Q: What does r2SCAN give for Cr₂FeLiO₈ in P-4?
A: The volume is 19.9 Å³/atom.